Calculated properties

Compound, Space group, Case, Theory, Remark, Result
a-InGaO (In:Ga = 3:1), -, "O atom (neighbours In at 2.17 Å (which has 4 O), In at 2.20 Å (6 O), In at 2.21 Å (5 O), In at 2.42 Å (5 O); 2.63 Å from the defect) at an O vacancy (charge 0; the missing O was bonded to 3 In; nearest metals In at 1.8 Å, In at 2.2 Å, In at 2.3 Å, In at 2.8 Å and Ga at 3.8 Å), spectral broadening 1 eV, measured ZnO peak used as the energy calibration standard", r2SCAN with half a core hole, not checked against measurements; a learned potential made the glass, oxygen K-edge photoabsorption cross section at peak 1 of 4 1.03 Mb; X-ray absorption cross-section σ at the 2nd of 4 O K-edge peaks 0.85 Mb; O K-edge XANES peak cross-section (peak 3 of 4) 0.88 Mb; absolute height of the 4th of 4 oxygen K-edge XAS peaks 0.40 Mb
"Si(100)-(2×1), with one H on each dimer atom", -, "surface Si atom (bonded to H and 2 Si, and to C of the adsorbate; 0.1 Å above the adsorbate-free surface's top heavy atom) beside reacted ZnMe2 (split into CH3Zn (on Si) and CH3 (on Si)), coverage 0.85 per nm²", r2SCAN ΔSCF on r2SCAN+rVV10 geometries, "its lab check passed, but had no case like this; other products may be lower", "Si 2p3/2 BE (vs. E_vac of the adsorbate-free surface, one-point calibration to experiment) 104.37 eV; Si 2p3/2 core-level shift with respect to the substrate line 0.52 eV; initial-state Si 2p3/2 chemical shift referenced to the substrate signal 0.03 eV; core-hole screening contribution to the Si 2p3/2 BE shift relative to the substrate signal 0.49 eV"
hafnon (HfSiO4), -, "hafnium-site tin (Sn_Hf), charge state 0", r²SCAN, -, average net Bader charge of 4 oxygen atoms at a distance of 2.1 Å from the defect centre -1.47 e; average net Bader charge of 4 oxygen atoms at a distance of 2.3 Å from the defect centre -1.48 e; average net Bader charge of 2 silicon atoms at a distance of 3.0 Å from the defect centre 3.19 e; average net Bader charge of 4 silicon atoms at a distance of 3.6 Å from the defect centre 3.19 e; Bader atomic charge at a single Hf site (distance to defect centre: 3.6 Å) 2.73 e
isolated slab with 8 metal-atom layers built from bulk ferroelectric Pca21 ZrO2 in the (001) orientation, -, "c as the polar axis, 1×2 slab, 1 O²⁻ removed from the negative side and placed on the positive side in each 53 Å² cell", r2SCAN+rVV10, not checked against measurements, "polar displacement in the middle of the film as a fraction of the bulk value, along the bulk displacement direction 111 %; in-plane cation–anion polar displacement magnitude δ_∥ at the film center 0.011 Å; polar displacement Δz (cation minus anion) in the central layers of the slab, toward the positive surface 0.319 Å"
gas-phase reaction RuOF2 → RuF2 + O, -, -, a collision-limit estimate on PBE0-D3(BJ) with Lindemann falloff, not checked against measurements; a ground state's spin is unsure; spin-orbit coupling is treated only roughly; the products need a change of spin, "log k upper limit (base 10, k in s⁻¹) at 300 °C and 100 Pa N2 -21.9"
"amorphous multicomponent oxide with In, Ga and Zn cations in a mole ratio of 1:1:4", -, "Zn atom (bonded to 4 O at 1.95 to 2.08 Å), no defects, quench #4", r²SCAN, such values missed their lab check; a learned potential made the glass, ⁶⁷Zn quadrupolar coupling constant C_Q 16.6 MHz; EFG asymmetry parameter η 0.15
isolated slab with 3 metal-atom layers built from bulk ferroelectric Pca21 HfO2 in the (010) orientation, -, "polar c axis, bare surfaces", r2SCAN+rVV10, not checked against measurements; it may have no barrier to the lower form; only metastable, "surface stress f along the 5.04 Å cell axis (f > 0 for tension) 0.35 N/m; surface stress f_⊥ (perpendicular to the 5.04 Å cell edge, positive for tension) 2.49 N/m; absolute shear surface stress along the 5.04 Å lattice vector 3.92 N/m"
Si–Si bond breaking by F⁻ attack on SiH2(SiH3)-SiH3 in water (cluster model for Si), -, "1 further explicit water, etchant at 1 mol/L, associative path", PBE0-D3(BJ)/SMD//B3LYP-D4, "this method missed its lab check; no saddle was found, so a constrained structure stands in for it; with so few waters the separated reactants lie too high, so the etchant seems too reactive", Gibbs free energy of TS3 (Si-O bond formation) relative to the separated reactants at 25 °C 70.7 kJ/mol
gas-phase silylation CoCp(CO)2 + SiH4 → Co(SiH3)(CO)2 + CpH, -, -, r2SCAN-D4//ωB97X-D3(BJ), not checked against measurements; the saddle lies below the separated products, activation enthalpy ΔH‡ at 298 K for the triplet pathway from isolated reactants 160.1 kJ/mol
"vacancy-compensated Al-doped HfO2 (monoclinic, P21/c) with 6.25% Al on cation sites and 1.56% vacancies on O sites", -, "ε_xx = ε_yy = +2% referred to the polar phase's (111) plane, this phase's own lowest-energy orientation, one SQS realization, Hf30Al2O63", GGA-PBEsol, not checked against measurements, shortest pseudocubic lattice parameter 4.924 Å; second-longest pseudocubic lattice parameter 5.093 Å; longest pseudocubic lattice parameter 5.261 Å
gaseous InMe2(CF3), -, name: dimethyl(trifluoromethyl)indium, ωB97M-V//ωB97X-D3(BJ), -, In 5p weight in the excess-electron MO of the relaxed anion 50 %; In 5s weight in the excess-electron MO of the relaxed anion 22 %; C 2p weight in the excess-electron MO of the relaxed anion 11 %; H 1s weight in the excess-electron MO of the relaxed anion 4 %; portion of the geometry-optimised anion's extra-electron orbital falling outside the shells occupied in the free atoms 8 %; RMS orbital radius of the additional electron in the relaxed negative ion 2.1 Å
gas-phase CO⁺ formation via e⁻ + FeBr(CO)2 → FeBr(CO) + CO⁺ + 2e⁻, -, -, r2SCAN-D4//ωB97X-D3(BJ), not checked against measurements; a ground state's spin is unsure, thermodynamic threshold (T = 0 K) 14.90 eV
gas-phase dissociative electron attachment e⁻ + SiMe2(SiH3) → SiMe(SiH3)⁻ + CH3, -, -, ωB97M-V//ωB97X-D3(BJ), not checked against measurements, thermodynamic threshold (T = 0 K) 1.55 eV
"Si0.5Ge0.5(100)-(2×1), with one H on each dimer atom", -, "etch step (*Ge)2(*SiH)GeH + H2O(g) + H2O(g) → (*Ge)2(*SiH)Ge(OH) + H2(g) + H2O(g) (H2O replacing H, with a second H2O as the proton's relay), 1.22 nm² surface cell", transition-state theory on r2SCAN+rVV10, this method missed its lab check on barriers; one random arrangement of the alloy, "log10 k_ads→TS (s⁻¹) at 25 °C, adsorbed state as reactant -15.1; log10 k_ads→TS (s⁻¹) at 250 °C, adsorbed state as reactant -4.3; log10 k_ads→TS (s⁻¹) at 600 °C, adsorbed state as reactant 1.4"
amorphous TiO2 surface bearing 4.1 OH groups per nm², -, "reaction C4H10O3P* + H2O → BuPO3H2 + OH* at a full inhibitor layer of butylphosphonic acid (bound by BuPO3H2 + OH* → PC4H10O3* + H2O; 3.4 per nm²), supercell area 1.46 nm², p_gas = 10 Pa", transition-state theory on ωB97M-V//r2SCAN+rVV10, r2SCAN+rVV10 missed its lab check on layers' densities and losses; an unconfirmed saddle; one patch of a glass that a learned potential made; the products lie above the transition state; the saddle covers only an earlier part of the step; the saddle covers only part of the step; the top comes before the co-reactant splits; with estimated vibrations, "Arrhenius activation energy of the surface reaction starting from the adsorbed state at 250 °C 0.76 eV; log10 of the first-order rate constant for reaction of the adsorbed species, in s⁻¹, at 250 °C 7.4; log10 of the reactive sticking probability at 250 °C -14.9"
an O vacancy near the interface of amorphous Al2O3 on amorphous SiO2, -, "1.2 Å into the amorphous Al2O3 from interface 2, at a site bonded to 2 Al", HSE, one site in one model; includes a wider rearrangement of the stack; not converged with the cell's size; a lower structure may be missing; this method missed its lab check, Fermi level above the amorphous Al2O3 VBM at which charge states +2 and 0 have equal formation energy 2.68 eV; E_CBM(a-Al2O3) − ε(+2/0) 2.75 eV; Fermi level above the amorphous SiO2 VBM at which charge states +2 and 0 have equal formation energy 3.17 eV; E_CBM(a-SiO2) − ε(+2/0) 4.31 eV
"missing O atom with 2 H atoms added, near the boundary of amorphous HfO2 on amorphous InGaZn4O7", -, "d_int = 5.4 Å (in a-HfO2, from interface #1)", HSE, one site in one model; shallow levels aren't counted; the passivant doesn't stay bonded at the defect; the defect moves or rebonds away from this site, only stable charge state within the gap of amorphous InGaZn4O7 4 e
"initially bare AlN(10-10), after adsorbing 8.6 F per nm²", -, "reaction F(g) → F(surface), 0.93 nm² cell", rev-vdW-DF2//r2SCAN+rVV10, "not checked against measurements; a rebuilt layer, which a real surface needn't reach", "integral reaction energy at this coverage, averaged from zero coverage -5.30 eV"
cyclo[C(CHCH3)CHCHCHCH]_ads → cyclo[C(CHCH2)CHCHCHCH]_ads + H_ads at the Al/Ir-terminated IrAl(110) surface, -, -, optB88-vdW//rev-vdW-DF2, the same calculation in rev-vdW-DF2 missed its lab check, activation energy (E_a) relative to the adsorbed reactant state 0.71 eV; saddle-point energy with respect to the gaseous reactant -1.51 eV
"amorphous multicomponent oxide with In, Ga and Zn cations in a mole ratio of 3:2:1", -, "O atom (bonded to 2 In and 1 Zn; 3.34 Å from the defect) at interstitial H (charge -1; as H on metal; nearest metals Zn at 1.8 Å, In at 1.9 Å, Ga at 2.9 Å, Zn at 3.1 Å and In at 3.1 Å)", HSE06 on r2SCAN geometries, such values missed their lab check; a learned potential made the glass; usually not the lowest form at this charge, ¹⁷O QCC (C_Q) 5.36 MHz
Ti2N (titanium nitride), "P4_2/mnm, No. 136", "gold diffusion by exchange with a vacancy, Ti-site substitutional–vacancy pair, vacancy also on the Ti site", r²SCAN, this method missed its lab check, extrinsic diffusion activation energy (fixed vacancy concentration) 0.82 eV
lone O2 molecule on substrate-free graphene with a C6 ring vacancy whose 6 perimeter carbon sites are occupied by nitrogen, -, -, transition-state theory on RPBE-D3(0) on r2SCAN+rVV10 geometries, "not checked against measurements; rough, by a factor of ten or more; no tunnelling", common logarithm of the passage rate in s⁻¹ through one opening from gas at 1 bar and 25 °C 0.0; common logarithm of the passage rate in s⁻¹ through one opening from gas at 1 bar and 400 °C 3.0
near-interface Si dangling-bond defect backed by one N and two C at nitrided SiO2 on 4H-SiC(11-20), -, "0.6 Å into the 4H-SiC from interface 2, total charge 0, reaction: Si• + H2 → Si-H + H", HISS, one path at one site in one model; a doubtful saddle; no saddle lies above both ends; the same calculation in HSE06 missed its lab check, relative energy of the transition state (zero: separated neutral dangling bond and H2 gas molecule) 0.84 eV
reaction Ti(CH3)Cl2* → TiCl2* + CH3* on Al-terminated γ-TiAl(110), -, -, harmonic transition-state theory on rev-vdW-DF2, this method missed its lab check on barriers; the saddle has no imaginary mode on a rigid slab; the saddle is mainly another motion than the bond's breaking, log10 k_f(200 °C) in s⁻¹ 6.0; log10 k_f(300 °C) in s⁻¹ 7.2; log10 k_f(400 °C) in s⁻¹ 8.1; base-10 logarithm of the per-site reverse rate constant in s⁻¹ at 300 °C and unit coverages 8.3